DFT results

Crystal, Space group, Case, Theory, Remark, Lowest principal value of the saddle's elastic dipole less the ground state's orientation average (positive if it expands the crystal) [eV], Middle principal value of the saddle's elastic dipole less the ground state's orientation average (positive if it expands the crystal) [eV], Highest principal value of the saddle's elastic dipole less the ground state's orientation average (positive if it expands the crystal) [eV]
4H-silicon carbide, -, "interstitial zirconium (Zr_i) diffusion, path: the lowest for long-range travel within one plane, charge 0", DFT-r2SCAN, a change of spin could lower the barrier; the supercell may bias an open shell's anisotropy; not checked against measurements, -10.2, 1.9, 9.9
body-centered cubic niobium, -, "diffusion of the Ge_Nb-v_Nb complex, path: the lowest for long-range travel", DFT-r2SCAN, an unconfirmed saddle; the same calculation in PBEsol missed its lab check, 0.4, 3.1, 3.1
polar orthorhombic hafnium oxide, "Pca21, no. 29", "interstitial silicon (Si_i) diffusion, path: the lowest for long-range travel along one line, charge 0", DFT-PBEsol, a rival form or path lies close; not checked against measurements, 6.5, 13.7, 22.7
β-gallium oxide, -, "interstitial potassium (K_i) diffusion, path: the lowest for long-range travel along one line, charge +1", DFT-PBEsol, a rival form or path lies close; not checked against measurements, -16.0, 5.6, 7.8
hexagonal gallium nitride, -, "interstitial argon (Ar_i) diffusion, path: the lowest for long-range travel within one plane, charge 0", DFT-HSE06, not checked against measurements, -12.9, 7.9, 9.5
bixbyite In2O3, Ia-3, "Be migration by the interstitial mechanism, path: the lowest for long-range travel, charge +2", DFT-PBEsol, a rival form or path lies close; not checked against measurements, -13.6, -3.4, 0.3
c-silicon, -, "interstitial palladium (Pd_i) diffusion, path: the lowest for long-range travel, charge 0", DFT-r2SCAN, this method missed its lab check, 1.6, 4.0, 4.0
hafnon (hafnium silicate), -, "diffusion of the Cl_O-v_O complex, path: the lowest for long-range travel, charge +3", DFT-r2SCAN, a rival form or path lies close; not checked against measurements, -11.3, 7.8, 17.7
cubic aluminum (Al), "Fm-3m, no. 225", "diffusion of the Ge_Al-v_Al complex, path: the lowest for long-range travel", DFT-r2SCAN, the same calculation in PBEsol missed its lab check, 0.6, 1.0, 5.1
fcc iridium, "Fm-3m, no. 225", "vacancy-mediated vanadium diffusion on the iridium sublattice, path: the lowest for long-range travel", RPBE, a rival form or path lies close; the same calculation in PBEsol missed its lab check, -0.3, 5.0, 16.1
orthorhombic disilicon dinitride oxide (Si2N2O), "Cmc21, no. 36", "interstitial germanium (Ge_i) diffusion, path: the lowest for long-range travel along one line, charge +2", DFT-r2SCAN, not checked against measurements, -0.8, -0.8, 10.2
β-silicon nitride, -, "interstitial phosphorus (P_i) diffusion, path: the lowest for long-range travel along one line, charge -1", DFT-PBEsol, not checked against measurements, -12.3, 0.6, 3.7
cubic diamond (carbon), -, "interstitial manganese (Mn_i) diffusion, path: the lowest for long-range travel, charge 0", DFT-HSE06, a change of spin could lower the barrier; the same calculation in r2SCAN missed its lab check, -28.8, 21.6, 21.6
fluorite-type nickel disilicide, -, "diffusion of the P_Si-v_Si complex, path: the lowest for long-range travel", DFT-PBEsol, not checked against measurements, 1.0, 1.7, 4.4
C54 TiSi2, Fddd, "P migration by the vacancy mechanism, path: the lowest for long-range travel along one line, on Si's site, paired with a vacancy of Si", DFT-PBEsol, a rival form or path lies close; not checked against measurements, -3.0, 2.1, 5.8
rutile germanium dioxide, "P42/mnm, no. 136", "interstitial magnesium (Mg_i) diffusion, path: the lowest for long-range travel along one line, charge +2", DFT-r2SCAN, not checked against measurements, 0.3, 2.4, 2.4